Simulation summary

Rb2MnCl6 (space group Fm-3m, No. 225), moments at tetrahedral angles
functional: PBEsol
mean distance to the nearest neighbour: 2.528 Å